First-principles data

With BEEF-vdW, we obtain for Na2ThBr6 [P-31m] a formation energy from the elements of -1.91 eV atom⁻¹.
Calculations on ZrTi3N2 [Imma] (at 8 GPa) with LDA yield an average DOS within approximately ±0.4 eV of the Fermi level of 0.539 states/eV per atom.
Calculations on K2RbBiF6 [R3] with SevenNet-l3i5 (machine-learned potential) yield a volume of 21.9 Å³ per atom.
With GGA-PBEsol, we obtain for BaTiP2O8 [P-3m1] a bulk elastic modulus of 78 GPa.
With LDA (VWN), we obtain for Ca3SnSe4 [Cmmm] (remark: doubtful) a CBM effective mass of 0.43 m0.
With MS0, we obtain for Ta3W2Ti [P3m1] an average DOS within approximately ±0.2 eV of the Fermi level of 1.045 states/eV per atom.
Calculations on La3YB4S12 [Pm] with vdW-DF2 yield a theoretical band gap of 1.75 eV.
Calculations on Co2AgSi2 [P4/mbm] with GGA-PBEsol yield a theoretical band gap of 0.00 eV.
Calculations on LiBa4CuC2O10 [I-42m] (+1.5% uniaxial strain along [100]) with r²SCAN yield an E_strain of 1.209 meV/atom and a uniaxial tensile stress (negative in compression) of 1.821 GPa.
Calculations on WAlS4 [P21/c] with LDA (remark: doubtful: it includes the strain energy of another functional's geometry) yield a formation energy from the elements of -0.75 eV atom⁻¹.
With vdW-DF-cx, we obtain for Sr6SeSTe4 [C2/m] a direction-averaged hole mass mh (harmonic mean) of 0.383 m0.
With r²SCAN, we obtain for SnGe [P3m1] a volume of 28.8 Å³ per atom.
Calculations on BiSeBr [P63mc] with vdW-DF-cx yield a formation energy from the elements of -0.73 eV atom⁻¹.
Calculations on CoMn [Pm-3m] with r²SCAN yield a volume of 11.5 Å³ per atom.
With r2SCAN+D3(BJ)-ATM, we obtain for Sr2AuO2Br [R-3m] a CBM effective mass of 0.61 m0.
Calculations on Ba3SnTe4 [Pm-3m] with LDA yield a bulk elastic modulus of 37 GPa.
With HSE, we obtain for Cs2TlInBr4 [P2/m] a formation energy from the elements of -1.40 eV atom⁻¹.
Calculations on RaAlInBr6 [R3] with r2SCAN+D3(BJ) yield a CBM effective mass of 1.12 m0.
Calculations on half-Heusler ZrPtSn (-1.5% uniaxial strain along [001]) with DSH yield a theoretical minimum direct band gap of 1.733 eV.
With r²SCAN, we obtain for scandium(III) selenide (Sc2Se3) [R-3] a formation energy from the elements of -1.97 eV atom⁻¹.
Calculations on YHBrI [P63mc] with HSE06+D3 yield a unit-cell edge length a of 3.898 Å, a cell length c of 15.09 Å, a ρ_calc of 4.961 g/cm^3, a mean nearest-neighbour (NN) spacing of 2.625 Å, a minimum first-shell distance around Y of 2.251 Å and a longest Y bond length in the first coordination shell of 2.251 Å.
With WC, we obtain for KIF2 [P63/mmc] a volume of 25.7 Å³ per atom.
With GGA-PBEsol, we obtain for In5GaAs2Sb4 [C2] (+3% biaxial strain in the (001) plane) (remark: without LO-TO splitting) a highest Γ-point phonon frequency of 204 1/cm.
With GGA-PBEsol, we obtain for TlMgRhI6 [P312] a CBM effective mass of 0.71 m0.
With OFR2, we obtain for Zr3Ge3Ta2C2 [Fmmm] a formation energy from the elements of 0.35 eV atom⁻¹.
Calculations on Mg4Te2SSe [Pmm2] with LAK yield a theoretical band gap of 2.56 eV.
Calculations on Li2In2S3Se [C2] with HSE06+BSE yield a n at 589 nm including e–h interaction of 2.582.
Calculations on Zr2CSb [P63/mmc] with HSE yield a volume of 17.7 Å³ per atom.
With LDA, we obtain for delafossite PdCoO2 [R-3m] a volume of 9.8 Å³ per atom.
With GGA-PBEsol, we obtain for Sn4SSeTe2 [R-3m] (remark: without LO-TO splitting) a highest Γ-point phonon frequency of 190 1/cm.
Calculations on TbRu2B2 [I4/mmm] (-1.5% uniaxial strain along [110], other dimensions held) with r²SCAN yield a net spin moment of 1.24 Bohr magnetons per atom.
Calculations on MgPtCuGa [F-43m] with PBEsol+SOC (remark: without LO-TO splitting) yield a highest Γ-point phonon frequency of 299 1/cm.